Simulation summary

r2SCAN+rVV10 gives interstitial Mg in Ge4SeS3 (space group P-1) (an ordered alloy) a distance from the Mg atom to its nearest neighbour, S (charge +2) of 2.39 Å.